Calculated properties

r2SCAN gives Ca$_6$InN$_5$ in No. 193 a magnitude of C$_Q$(In) of 698 MHz and a highest zero-field quadrupole resonance frequency of the In nuclei of 116 MHz. r²SCAN+rVV10 predicts that C$_{14}$H$_{11}$BrO$_2$S in No. 4 has a magnitude of C$_Q$(Br) of 569 MHz and a highest zero-field quadrupole resonance frequency of the Br nuclei of 285 MHz. r2SCAN gives BaCu2Se3 in P21/m a density of states at the Fermi level of 0.25 per eV per atom. r2SCAN gives TiTa$_2$Nb$_2$ in No. 12 an optical absorption per unit volume of a small spherical particle in water between 400 and 700 nm of 16 μm²/μm³ and an optical absorption per unit volume of a small spherical particle in water between 700 and 1350 nm of 3.6 μm²/μm³. r2SCAN predicts that LaRuIrGe2 in I-4m2 has a wavelength of the reflectance dip of 390 nm and a reflectivity at the dip of 38 %. r2SCAN predicts that strontium aluminosilicate in No. 14 has a Si–O nearest-neighbor distance of 1.61 Å, an Al–O nearest-neighbor distance of 1.73 Å and a Sr–O nearest-neighbor distance of 2.59 Å. r2SCAN predicts that Fe$_2$IrGa in No. 123 has a real permittivity ε′ at 633 nm of -6.9 and a dielectric loss factor ε″ at 633 nm wavelength of 27. r2SCAN gives FeCoAlSi in F-43m a plasma frequency of 3.39 eV, a √⟨v_F²⟩ of 4.71 ×10⁵ m/s and an electrical resistivity times electron MFP of 23.5 ×10⁻¹⁶ Ω m². r2SCAN predicts that ThRh2Ge2 in I4/mmm has a reflectance at a wavelength of 450 nm of 46 %, a reflectance at a wavelength of 550 nm of 44 %, a reflectance at a wavelength of 633 nm of 51 % and a reflectance at a wavelength of 650 nm of 51 %. r2SCAN gives MnMg₂BaH₈ in P4₂/mmc, tetragonal a mean atomic volume of 10.7 Å³ per atom. r²SCAN + SOC gives RbCl$_2$F$_7$ in No. 2 a valence-band spin-splitting energy of 0.00 meV, a VB spin-splitting coefficient α of 0.00 eV Å, a spin splitting of the conduction band of 0.00 meV and a spin-splitting coefficient α for conduction electrons of 0.00 eV Å. r2SCAN gives Na$_2$CaNbF$_8$ in No. 119 a heat of formation of -3.44 eV/atom. r²SCAN+U gives KMnScF$_6$ in No. 163 a hole eff. mass (ab plane) of 26 mₑ. r²SCAN shifted to the HSE06 gap predicts that Ba$_4$Bi$_3$F$_{17}$ in No. 1 has a refractive index extrapolated to infinite wavelength of 1.69, an ε$_∞$ of 2.84, a refractive index at 589 nm of 1.70, a birefringence Δn at long wavelengths of 0.004, a 589 nm birefringence of 0.004 and a constringence of 51. r²SCAN+rVV10 gives La$_3$RuTe in No. 62 a plasma frequency of 1.91 eV, a √⟨v_F²⟩ of 2.30 ×10⁵ m/s, an electrical resistivity times electron MFP of 32.6 ×10⁻¹⁶ Ω m², a minimum plasma frequency of 1.49 eV, a maximum Drude plasma frequency of 2.48 eV and a ρλ product along the best axis of 19.5 ×10⁻¹⁶ Ω m². r²SCAN + SOC gives AgIn(SeO$_3$)$_2$ in No. 62 a valence-band spin-splitting energy of 0.00 meV, a VB spin-splitting coefficient α of 0.00 eV Å, a spin splitting of the conduction band of 0.00 meV and a spin-splitting coefficient α for conduction electrons of 0.00 eV Å.